Simulation summary

compound & symmetry & system & functional & remark & substitution energy E_sub [eV] \\
\hline
orthorhombic La₃Ru & Pnma & Co substitutional on Ru, 1-in-8 replacement & r2SCAN & - & 0.9 \\
La4AgZn3 & P4/mmm & Sc substituting for La (next to 4 Ag, 6 La and 4 Zn), 1 in 16 & r2SCAN & - & 0.1 \\
B1 HfN & - & Au substitutional on Hf, 1-in-27 replacement & r2SCAN & - & 6.0 \\
stannite Cu₂CdGeTe₄ & - & Ca substitutional on Cu, 1-in-8 replacement & r2SCAN & - & -1.7 \\
orthorhombic Ca₂Pd₃AgSb₄ & C222 & Co substitutional on Pd (5-fold site), 1-in-9 replacement & PET-OMat-S (machine-learned potential) & - & 0.8 \\
γ-TiAl & P4/mmm & Pb substituting for Al, 1 in 16 & MACE-MPA-0 (machine-learned potential) & - & 1.3 \\
4Ha-TaSe₂ & - & vanadium substitutional on Ta (site 1 of 3), 1-in-12 replacement & PBEsol & doubtful: it includes the strain energy of another functional's geometry & 0.4 \\
orthorhombic Ta₂Ru₃Pd₃ & Pmmm & Zn substitutional on Pd (next to 2 Pd, 6 Ru and 4 Ta), 1-in-12 replacement & PBEsol & - & 0.2 \\
Sr2Bi2O5 & Pnma & Si substituting for Bi (site 2 of 2), 1 in 8 & SevenNet-l3i5 (machine-learned potential) & - & -3.3 \\
rhombohedral Mg₃Rh₃In & R3̄m & Ir substitutional on Rh, 1-in-12 replacement & HSE06 & - & 0.6 \\
tetragonal Ba₂Cd & I4/mmm & Al substitutional on Cd, 1-in-9 replacement & PBEsol & - & 0.4 \\
CN & Pnnm & Se substituting for N, 1 in 32 & MACE-MPA-0 (machine-learned potential) & - & 5.9 \\
OsCd2C6N6 & P-31m & O substituting for N, 1 in 18 & r2SCAN & - & -0.1 \\
infinite-layer CaCuO₂ & - & Ga substitutional on Cu, 1-in-8 replacement & PET-MAD-S 1.6 (machine-learned potential) & - & -1.5 \\
tetragonal SrNiSiN & P4/nmm & As substitutional on N, 1-in-8 replacement & GAM & doubtful: it includes the strain energy of another functional's geometry & 1.6 \\
rhombohedral InSbSnS & R3m & Ga substitutional on In, 1-in-8 replacement & PET-OMAD-S (machine-learned potential) & - & 0.0 \\